Simulation summary

Co2Pd3Ni4 [C2/m], (001) surface, 11.0 Å film by HSE12 => total magnetic moment per atom 1.01 Bohr magnetons per atom
ScZr2Fe, (001) film, about 8 Å thick (on the ordered crystal's own axes), with Co for the outermost Fe by r2SCAN meta-GGA => total magnetic moment per atom 0.23 Bohr magnetons per atom
chalcopyrite cadmium silicon phosphide, bromine substitutional on phosphorus, substituted fraction x = 1/16 by PET-OMAD-S+D3(BJ) (machine-learned potential) => energy of substitution 0.98 eV
NiFe, (110) film, about 9 Å thick ({100} on the underlying cubic axes) by vdW-DF-cx => near-Fermi-level density of states (DOS, window half-width ≈ 0.2 eV) 0.841 states/eV per atom, spin polarization ratio near the Fermi energy -60.26 %, maximum atom-resolved spin moment 2.916 μB
TaW5Pt2 [P-4m2, no. 115] by PET-OMAD-S (machine-learned potential) => Voigt–Reuss–Hill shear modulus 93.78 GPa, aggregate Young's modulus Y (VRH) 253.6 GPa, largest normal-mode wavenumber at the simulation cell's Brillouin-zone center 255.1 cm-1, excess enthalpy over a mechanical mixture of Pm-3n W3Pt and Pm-3n Ta3Pt -2.751 meV atom⁻¹, Poisson's ratio from the Hill-averaged bulk and shear moduli 0.352, polycrystalline P-wave velocity 4.572 km s⁻¹
Nb4Ni3Pt [Fmm2, no. 42] by r2SCAN meta-GGA => E_form -0.25 eV per atom
Ba2Ag5BiS6 [C2/m, no. 12], arsenic substitutional on sulfur (next to 3 Ag, 2 Ba and 1 Bi), x_As = 8.33% by r2SCAN meta-GGA (remark: doubtful) => total spin magnetic moment of the cell 0.333 μB, maximum atom-resolved spin moment 0.101 μB
SmOF (samarium oxyfluoride) [Pnma, no. 62] by HSE06 hybrid DFT => maximum atom-resolved spin moment 4.880 μB
Ca4NiS6 [R-3c] by r2SCAN meta-GGA => E_form -1.72 eV per atom
TiCu2 [Fd-3m] by DFT (PBEsol) => near-Fermi-level density of states (DOS, window half-width ≈ 0.4 eV) 1.135 states/eV per atom, spin polarization ratio near the Fermi energy 34.81 %, maximum atom-resolved spin moment 1.209 μB
Co2PdNi4 [R-3m, no. 166] by DFT-LDA => total magnetic moment per atom 0.88 Bohr magnetons per atom
CuIrRu8Ni6 [C2/m] by PET-OMat-S (machine-learned potential) => bulk elastic modulus 242 GPa